First-principles data

According to LAK on r²SCAN geometries, an O atom (bonded to 1 In and 2 Ga; 2.70 Å from the defect) at interstitial H (charge -1; as H on metal; nearest metals In at 1.8 Å, Zn at 2.5 Å, Ga at 2.9 Å, In at 3.1 Å and Ga at 3.1 Å) in InGaZnO4 quenched into the amorphous state at 3 K ps⁻¹ (remark: such values missed their lab check; a learned potential made the glass; usually not the lowest form at this charge; includes a lasting rearrangement of the glass) has a quadrupole coupling C_Q of ¹⁷O of 4.72 MHz.

At the HSE06 on r²SCAN geometries level, an O atom (bonded to 2 Ga and 1 Zn; 2.92 Å from the defect) at an O vacancy (charge 0; the missing O was bonded to 3 Ga; nearest metals Ga at 1.5 Å, Ga at 1.9 Å, Ga at 2.1 Å, Zn at 3.2 Å and Zn at 3.6 Å) in amorphous Ga-Zn oxide (Ga:Zn = 1:1) (remark: such values missed their lab check; a learned potential made the glass; includes a lasting rearrangement of the glass) shows a quadrupole coupling C_Q of ¹⁷O of 5.46 MHz.

According to r²SCAN, an O atom (bonded to 4 Zn; 2.94 Å from the defect) at an O vacancy holding one H (charge +1; as H on metal; the missing O was bonded to 5 Zn; nearest metals Zn at 1.9 Å, Zn at 2.3 Å, Zn at 2.3 Å, Zn at 2.4 Å and Zn at 2.7 Å) in a-Ga-Zn-O (cation ratio Ga:Zn = 1:5) (remark: such values missed their lab check; a learned potential made the glass) has a quadrupole coupling C_Q of ¹⁷O of -0.60 MHz and a field-gradient asymmetry η of 0.17.

According to HSE06 on r²SCAN geometries, an O atom (bonded to 1 Ga and 3 Zn; 3.31 Å from the defect) at interstitial H (charge -1; as a hydroxyl; nearest metals Zn at 2.3 Å, Zn at 2.4 Å, Zn at 2.4 Å, Zn at 2.7 Å and Ga at 2.9 Å) in a-Ga-Zn-O (cation ratio Ga:Zn = 1:2) (remark: such values missed their lab check; a learned potential made the glass; it may ionize in a larger cell; metals trap two of the electrons, and in HSE06 such forms are almost never as stable as charge +1; includes a lasting rearrangement of the glass) has a quadrupole coupling C_Q of ¹⁷O of -1.41 MHz.